First-principles data

When a surface Ru atom (bonded to 9 Ru, and to 2 O of the adsorbate; 0.1 Å above the adsorbate-free surface's top heavy atom) beside reacted O2 (split into 2 × O (on Ru)) on clean Ru(0001) (0.99 nm⁻² coverage) is calculated with r²SCAN+rVV10 (remark: other products may be lower), the shortest Ru–Ru bond length is 2.61 Å, the longest Ru–Ru bond length is 2.84 Å, the shortest Ru–O bond length to the adsorbate is 2.02 Å and the Ru-O bond length to adsorbate (max) is 2.03 Å.